Formula & Symmetry & Case & experiment & Functional & Remark & Result \\
\hline
intermetallic Ru₂RhCo₃Al₆ & P1 & Ga incorporated on the Co sublattice (site 1 of 3), 1 in 9 & - & PBEsol & - & ΔE_sub 1.1 eV \\
Si₃C & Cmcm & (001) slab, 10.0 Å film & - & MACE-MPA-0 (machine-learned potential) & - & surface formation energy 1.3 J m⁻² \\
intermetallic NiAuSnBi & P3m1 & (11-20) slab, 6.3 Å film & - & MACE-MPA-0 (machine-learned potential) & - & surface formation energy 0.7 J m⁻² \\
ThOI₂ & R3m & - & ThOI2 (phase not stated): formation enthalpy -996.6 kJ/mol (298 K) & r2SCAN+D3(BJ)-ATM & - & ΔHf -2.7 eV/atom \\
tin platinum selenide (SnPtSe₄) & P-3m1 & Al incorporated on the Pt sublattice, 12.5% Al & - & rVV10 & - & average DOS within approximately ±0.4 eV of the Fermi level 0.216 states/eV per atom \\
Sc2BiSbTe6 & Cm & - & - & HSE06+D3 & - & calculated minimum direct band gap 1.329 eV \\
intermetallic NiCu₂Al & Cm & neutral Cu vacancy defect (next to 3 Al and 9 Cu), 36-atom cell, from the pure elements & - & LDA & doubtful: it includes the strain energy of another functional's geometry & formation enthalpy 1.4 eV \\
gupeiite (triiron silicide) & - & - & ordered moment 2.15 μB (Cu2MnAl type, for Fe, Fe II site) & LDA & - & average DOS within approximately ±0.4 eV of the Fermi level 1.036 states/eV per atom; spin polarization near the Fermi level 14.09 %; largest local spin magnetic moment μ_spin 2.423 μB \\
WHfTe2S2 & Cm & - & - & rVV10 & - & average DOS within approximately ±0.4 eV of the Fermi level 0.573 states/eV per atom; isotropic shear modulus μ (Hill approximation) 21.13 GPa; Young's modulus E in the Hill approximation 54.20 GPa; maximum phonon frequency at Γ (simulation cell) 346.3 cm-1; Hill-averaged Poisson ratio 0.282 \\
lanthanum manganese zinc nitride (La₂MnZnN) & P4/mmm & neutral La vacancy defect, 30-atom cell, from the pure elements & - & r2SCAN & - & formation enthalpy 3.3 eV \\
SrNiTeO₆ & P312 & neutral H interstitial defect, 27-atom cell & - & PBEsol & - & maximum host-atom displacement 0.254 Å \\
MgCdSeTe & R3m & (11-20) slab, 11.0 Å film & - & HISS+SOC & - & calculated bandgap energy 2.7 eV \\
Ga₈N₂As₃PSb₂ & C2 & - & - & PET-MAD-S 1.6 (machine-learned potential) & - & isotropic shear modulus μ (Hill approximation) 48.44 GPa; Young's modulus E in the Hill approximation 120.3 GPa; maximum phonon frequency at Γ (simulation cell) 520.5 cm-1; mixing energy relative to Ga₄NAs₂Sb and Ga₄NP₂Sb in the I-42m structure 1.551 meV/atom; Hill-averaged Poisson ratio 0.241; longitudinal sound velocity vl (polycrystalline) 5.041 km s⁻¹ \\
intermetallic Nb₆MoSn & Pm-3 & As incorporated on the Sn sublattice, 1 in 4 & - & r2SCAN & - & average DOS within approximately ±0.4 eV of the Fermi level 0.699 states/eV per atom \\
intermetallic ScPd₂In₂ & P-3m1 & - & - & r2SCAN & - & lattice constant a 4.587 Å; c 5.486 Å; density 8.097 g/cm3; average nearest-neighbor distance ⟨dNN⟩ 2.734 Å; separation of the closest pair of atoms 2.725 Å \\
rhombohedral Bi & R-3m & K substituting for Bi, 1 in 32 & - & PBEsol & - & ΔE_sub 0.1 eV \\